Computed values

Calculations on NbTa₂VSe₈ [P-1] with r2SCAN meta-GGA (remark: not the ground state) yield a mean Ta–neighbor distance (6 nearest neighbors) of 2.565 Å.

With GGA-PBE, we obtain for HfNbCrN₃(11-20) [P3m1] (9.5 Å film) (remark: doubtful) a calculated VBM–CBM gap of 0.00 eV.